Simulation summary

Compound & Symmetry & Case & Functional & Relative change in shear-plane spacing at 1.4% shear strain [%] & Relative change in shear-plane spacing at 3.5% shear strain [%] & Relative change in shear-plane spacing at 7% shear strain [%] & Relative change in shear-plane spacing at 10.5% shear strain [%] & Relative change in shear-plane spacing at 14% shear strain [%] & Relative change in shear-plane spacing at 17.5% shear strain [%] \\
\hline
aluminum nitride & P6₃mc & ordered alloy with Fe substituting for 1 of 8 Al atoms, B4 parent lattice, cell formula Al₇FeN₈, cell symmetry P3m1, total charge 0, shear plane (10-10), shear direction [-12-10], all other stresses zero & r²SCAN & 0.0 & 0.1 & 0.4 & 0.9 & 1.5 & 2.2 \\